First-principles data

| Formula | Symmetry | Case | Method | Ionisation energy [eV] |
|---|---|---|---|---|
| 2H-BaMnO3 | P63/mmc | (10-10) surface | r2SCAN | 4.2 |
| RbZn4(BO3)3 | P2/c | (10-2) surface | r2SCAN | 5.3 |